Computed values

* HfTiCu2 (Pmmn, #59): DFT-r2SCAN atomic volume 15.5 A^3/atom
* CsSrVF6 (Imma, #74): r2SCAN+U absolute value of eQV_zz/h at the strontium nucleus 62.0 MHz, position of the highest-frequency peak in the strontium NQR spectrum 9.62 MHz, V_zz(V) -6.55 ×10²¹ V/m², asymmetry parameter η of the V EFG tensor 0.09, absolute value of eQV_zz/h at the vanadium nucleus 8.23 MHz, position of the highest-frequency peak in the vanadium NQR spectrum 1.76 MHz
* MgZr4Ag (P4/mmm, #123): DFT-r2SCAN E_form -0.04 eV per atom
* Y2Ir4Ga3Ge (P-4m2, #115): DFT-r2SCAN shear modulus G 32.4 GPa, Young's modulus E 91.0 GPa, Poisson's ratio σ 0.40, calculated density 11.4 g cm⁻³, inverse volume compressibility 159 GPa, universal elastic anisotropy index 0.11